DFT results

NiIrGeSi [No. 26], (010) slab, d_slab = 17.8 Å by DFT (PBEsol) (remark: doubtful) => D(E) averaged from about 0.2 eV below to about 0.2 eV above E_F 0.315 states/eV per atom
SnCuO2 [No. 99], 2D form, 2L by DFT-LDA => D(E) averaged from about 0.2 eV below to about 0.2 eV above E_F 0.285 states/eV per atom
C16 Zr2Ni [I4/mcm] by DFT-LDA => D(E) averaged from about 0.2 eV below to about 0.2 eV above E_F 1.089 states/eV per atom
MnSi2 (manganese disilicide) [No. 140], (101) slab, d_slab = 5.4 Å by DFT (PBE) (remark: doubtful) => D(E) averaged from about 0.2 eV below to about 0.2 eV above E_F 0.896 states/eV per atom
CuZrSiP [No. 129] by PBE+rVV10L => D(E) averaged from about 0.2 eV below to about 0.2 eV above E_F 0.166 states/eV per atom
NaTl-type InNa, (001) slab, d_slab = 3.7 Å by DFT (PBE) => D(E) averaged from about 0.2 eV below to about 0.2 eV above E_F 0.482 states/eV per atom
InGaNSb [P3m1] by DFT (PBEsol) => D(E) averaged from about 0.2 eV below to about 0.2 eV above E_F 0.215 states/eV per atom, ⟨v_F⟩ 4.419 10⁵ m/s
YB12 [Fm-3m], (001) surface, 11.2 Å film by DFT (PBE) => D(E) averaged from about 0.2 eV below to about 0.2 eV above E_F 0.173 states/eV per atom
Ni6Pt [No. 12] by DFT (PBE) => D(E) averaged from about 0.2 eV below to about 0.2 eV above E_F 1.588 states/eV per atom, near-E_F spin polarization -77.37 %, largest single-site spin moment (m_max) 0.684 μB
GaNi2As [No. 26], (010) slab, d_slab = 17.4 Å by DFT (PBEsol) (remark: doubtful) => D(E) averaged from about 0.2 eV below to about 0.2 eV above E_F 0.411 states/eV per atom
Ni4LuP2 [No. 136], (001) slab, d_slab = 8.9 Å by DFT (PBEsol) => D(E) averaged from about 0.2 eV below to about 0.2 eV above E_F 0.734 states/eV per atom
TaW [Imma], (010) surface, 4.6 Å film by DFT (PBE) => D(E) averaged from about 0.2 eV below to about 0.2 eV above E_F 1.220 states/eV per atom
Al2Ni [No. 11], (010) slab, d_slab = 5.6 Å by DFT (PBE) => D(E) averaged from about 0.2 eV below to about 0.2 eV above E_F 0.594 states/eV per atom
Nb2RuPt [P4/mmm], (110) surface, 8.1 Å film by DFT (PBEsol) => D(E) averaged from about 0.2 eV below to about 0.2 eV above E_F 0.994 states/eV per atom
Al4Ba [No. 139], (100) slab, d_slab = 13.6 Å by r2SCAN meta-GGA => D(E) averaged from about 0.2 eV below to about 0.2 eV above E_F 0.329 states/eV per atom
Rh2YSi2 [No. 139], (100) slab, d_slab = 4.0 Å by DFT (PBEsol) (remark: doubtful) => D(E) averaged from about 0.2 eV below to about 0.2 eV above E_F 0.714 states/eV per atom
ThSi2 [I41/amd], (110) surface, 7.2 Å film by r2SCAN meta-GGA => D(E) averaged from about 0.2 eV below to about 0.2 eV above E_F 0.480 states/eV per atom
NiRu, (110)-oriented slab, approximately 9 Å thick, {100} in cubic notation, with iron replacing the outermost ruthenium by PW91 => D(E) averaged from about 0.2 eV below to about 0.2 eV above E_F 1.282 states/eV per atom, near-E_F spin polarization -31.46 %, largest single-site spin moment (m_max) 3.124 μB
WP2 (tungsten diphosphide) [No. 36], (010) slab, d_slab = 16.8 Å by DFT (PBE) => D(E) averaged from about 0.2 eV below to about 0.2 eV above E_F 0.324 states/eV per atom
NiCo2Si6 [No. 71], (100) slab, d_slab = 7.6 Å by DFT (PBEsol) => D(E) averaged from about 0.2 eV below to about 0.2 eV above E_F 0.548 states/eV per atom
CoAl (cobalt aluminide), (001)-oriented slab, roughly 12 angstroms thick, using the ordered phase's crystallographic axes, outermost aluminum atoms replaced by titanium by r2SCAN meta-GGA => D(E) averaged from about 0.2 eV below to about 0.2 eV above E_F 0.850 states/eV per atom
Si3CGe2 [No. 156], (11-20) slab, d_slab = 7.2 Å by DFT-LDA => D(E) averaged from about 0.2 eV below to about 0.2 eV above E_F 0.220 states/eV per atom
SiO2, (100) film, about 8 Å thick, with Se for the outermost O by DFT (PBEsol) (remark: doubtful) => D(E) averaged from about 0.2 eV below to about 0.2 eV above E_F 0.105 states/eV per atom
Ni2B (dinickel boride) [No. 140], (101) slab, d_slab = 8.0 Å by r2SCAN meta-GGA => D(E) averaged from about 0.2 eV below to about 0.2 eV above E_F 0.585 states/eV per atom
MgAg3, (111) film, about 7 Å thick, with Cd for the outermost Mg by DFT-LDA (remark: doubtful) => D(E) averaged from about 0.2 eV below to about 0.2 eV above E_F 0.389 states/eV per atom
ReNbSi [No. 189] by DFT (PBE) => D(E) averaged from about 0.2 eV below to about 0.2 eV above E_F 0.679 states/eV per atom
Co3Cu2 [C2/m], (001) surface, 11.8 Å film by DFT (PBEsol) => D(E) averaged from about 0.2 eV below to about 0.2 eV above E_F 1.050 states/eV per atom, near-E_F spin polarization -66.70 %, largest single-site spin moment (m_max) 1.680 μB
ReTaSi4 [No. 12], (100) slab, d_slab = 7.9 Å by vdW-DF2 => D(E) averaged from about 0.2 eV below to about 0.2 eV above E_F 0.569 states/eV per atom
CoSi2 (cobalt disilicide), (111)-oriented slab, around 9 angstroms thick, outermost silicon swapped out for iron by DFT (PBEsol) => D(E) averaged from about 0.2 eV below to about 0.2 eV above E_F 0.380 states/eV per atom, near-E_F spin polarization -3.65 %, largest single-site spin moment (m_max) 2.661 μB
PdSe2 (palladium diselenide) [No. 205], (001) slab, d_slab = 9.3 Å by WC (remark: doubtful) => D(E) averaged from about 0.2 eV below to about 0.2 eV above E_F 0.471 states/eV per atom
Ni2CoSi6 [No. 139], (100) slab, d_slab = 5.7 Å by PW91 => D(E) averaged from about 0.2 eV below to about 0.2 eV above E_F 0.501 states/eV per atom
Na2Au [I4/mcm], (101) surface, 11.2 Å film by DFT-LDA (remark: doubtful) => D(E) averaged from about 0.2 eV below to about 0.2 eV above E_F 0.324 states/eV per atom